DFT results

With HSE06, we obtain for carbon-site sulfur (SC) in rock-salt niobium carbide (Fm-3m, no. 225) (1 out of 27) (remark: doubtful) a substitutional energy of 0.7 eV.
Calculations on tantalum-site scandium (ScTa) in Ta2Nb2Ru (I4/mmm, no. 139) (1 out of 10) with HSE06 yield a substitutional energy of 0.3 eV.
Calculations on aluminum-site indium (InAl) in Ni2Cu3Al3 (P-62m, no. 189) (1 out of 9) with SevenNet-0 (machine-learned potential) yield a substitutional energy of 1.2 eV.
With SevenNet-l3i5 (machine-learned potential), we obtain for tungsten-site zinc (ZnW) in HfWSi (Pnma, no. 62) (1 out of 8) a substitutional energy of 0.4 eV.
With GAM, we obtain for Co substituting for Ge in Zr3GeO8 (I-42m) (1 in 4) (remark: doubtful: it includes the strain energy of another functional's geometry) a substitutional energy of 4.2 eV.
Calculations on aluminum-site platinum (PtAl) in B2 PdAl (1 out of 16) with optB88-vdW (remark: doubtful: it includes the strain energy of another functional's geometry) yield a substitutional energy of 0.4 eV.
With HSE06, we obtain for zinc-site beryllium (BeZn) in zinc oxide (ZnO) (1 out of 18) (remark: doubtful: it includes the strain energy of another functional's geometry) a substitutional energy of -2.0 eV.
With TM, we obtain for zirconium-site titanium (TiZr) in HfZrAg (I4mm, no. 107) (1 out of 9) (remark: doubtful: it includes the strain energy of another functional's geometry) a substitutional energy of 0.3 eV.
With MACE-MPA-0 (machine-learned potential), we obtain for cesium-site rubidium (RbCs) (site 1 of 2) in Cs3RhF6 (R-3, no. 148) (1 out of 9) a substitutional energy of -0.1 eV.
With PBEsol, we obtain for gallium-site lead (PbGa) in chromium gallium carbide MAX phase (1 out of 8) (remark: doubtful: the cells may be in different spin or electronic states, so their differences needn't come from the stated change) a substitutional energy of 2.0 eV.
Calculations on silicon-site arsenic (AsSi) (site 1 of 3) in Mn11Si5 (Pm-3m, no. 221) (1 out of 10) with PBEsol (remark: doubtful: the cells may be in different spin or electronic states, so their differences needn't come from the stated change) yield a substitutional energy of 1.2 eV.
Calculations on sodium-site silver (AgNa) (6-fold site) in Fr2Na3I5 (C2/m, no. 12) (1 out of 9) with r²SCAN+D3(BJ) (remark: doubtful: it includes the strain energy of another functional's geometry) yield a substitutional energy of 2.7 eV.